Computed values

MACE-MPA-0 (machine-learned potential) predicts that ordered LuSi₀.₂₅Ge₀.₇₅S (I4̄2m, tetragonal) has an incompressibility of 99 GPa. HISS predicts that Mg₂La₄TlGaN₂ (I4/mmm, tetragonal) has an incompressibility of 77 GPa. MACE-MPA-0+D3(BJ) (machine-learned potential) gives InGa₅Bi₆ (P3m1, trigonal) an incompressibility of 49 GPa. MACE-MPA-0 (machine-learned potential) predicts that Sc₃Si₅ (P6̄2m, hexagonal) has an incompressibility of 92 GPa.